Crystal & System & Functional & Remark & Activation barrier (from the adsorbed state) [eV] & Transition-state energy (relative to the separated reactants) [eV] & Reverse barrier (from the adsorbed products) [eV] & Overall barrier (largest rise from any state to a later one, desorption included) [eV] \\
\hline
hydroxylated α-cristobalite SiO2(101) (4.9 OH/nm², single silanols) & etch step (*O)SiF3 + CF4(g) → *OCF3 + SiF4(g) (CF4 breaking the last Si-O back bond; once the site has reacted with 2 HF), 1.63 nm² cell & rev-vdW-DF2//r2SCAN+rVV10 & r2SCAN+rVV10 missed its lab check on barriers & 2.95 & 2.80 & 2.93 & 2.95 \\